DFT results

Q: What does GGA-PBEsol give for fluorite-type platinum dialuminide(1 1 0) surface (film 10.4 angstroms in thickness)?
A: The average nearest-neighbor distance ⟨dNN⟩ is 2.509 angstrom, the slab thickness between the outermost nuclei is 8.163 angstrom and the shortest interatomic distance is 2.496 angstrom.